Computed values

tungsten trioxide (space group P2₁/c, monoclinic), P(W) | r2SCAN | P–O nearest-neighbour bond length for charge +3: 1.50 Å | P displacement from the ideal lattice site, charge state +3: 0.78 Å | P–O nearest-neighbour bond length for charge +2: 1.48 Å | P displacement from the ideal lattice site, charge state +2: 0.75 Å | P–O nearest-neighbour bond length for charge -1: 1.51 Å | P displacement from the ideal lattice site, charge state -1: 0.52 Å
ion-pair production in the gas phase (e + BCl₃ → BCl₂⁺ + Cl⁻ + e) | ωB97M-V//ωB97X-D3(BJ) (remark: not checked against measurements) | thermochemical threshold Eth(0 K): 8.78 eV
added Cu atom in a-LaAlO₃, charge +1, mean over cells' lowest sites | r2SCAN (remark: a learned potential made the glass) | QB(Cu): 0.57 e | total magnetic moment: 0 Bohr magnetons
zincite (zinc oxide), V(O)-V(O) pair, charge +1, spin 1/2, about C1 symmetry, nucleus: Zn with 3 O at 1.93 Å, 3.3 Å from the atom with the most spin | HSE06 (remark: this charge is never the stable one; the isotropic part lacks core polarization) | smallest-magnitude principal value of the ⁶⁷Zn hyperfine tensor: 60.1 MHz | intermediate-magnitude principal value of the ⁶⁷Zn hyperfine tensor: 60.2 MHz | ⁶⁷Zn principal hyperfine coupling constant (largest in magnitude): 77.0 MHz
reaction CO* → C* + O* on TiN(100) | non-spin-polarized r2SCAN+rVV10//rev-vdW-DF2 (remark: the same calculation in rev-vdW-DF2 missed its lab check; these minima needn't be the lowest) | forward reaction barrier relative to the local minimum directly before the TS: 0.899 eV | barrier of the reverse reaction from the nearest minimum on the product side of the transition state: 0.612 eV
interstitial O in amorphous In-Ga-Zn oxide (In:Ga:Zn = 1:3:6), at a site where it rests at charge 0 as a peroxide ion, with O bonded to Ga at 1.92 Å, Zn at 2.13 Å, Zn at 2.19 Å, and O bonded to Zn at 2.08 Å, Ga at 2.08 Å, Fermi level at the conduction band minimum, against ½O2 | HISS (remark: a learned potential made the glass; not checked against measurements, and a related check on crystals missed; a single hole may be bound too weakly; one site in one model; a lower form of another sort isn't counted) | E^f (q = -1): -0.18 eV
Mg₂BaSi₂ (space group I4/mmm, tetragonal), r2SCAN structure | HSE06 | ballistic conductance per unit area across the (001) plane: 0.0851 ×10¹⁵ S/m² | ballistic conductance per unit area across the (100) plane: 0.106 ×10¹⁵ S/m² | ballistic conductance per unit area across the (110) plane: 0.107 ×10¹⁵ S/m² | ballistic conductance per unit area across the (101) plane: 0.106 ×10¹⁵ S/m² | ballistic conductance per unit area across the (111) plane: 0.106 ×10¹⁵ S/m²
oxidative addition CuCl(g) + CH₃OH(g) → CuH(CH₃O)Cl(g) | r2SCAN-D4//ωB97X-D3(BJ) (remark: the same calculation in ωB97M-V missed its lab check on transition metals' reaction enthalpies; a species has a lower, rearranged form; a species is a high-lying triplet, not what would really form) | molar reaction enthalpy ΔrH at T = 298 K: 112.5 kJ/mol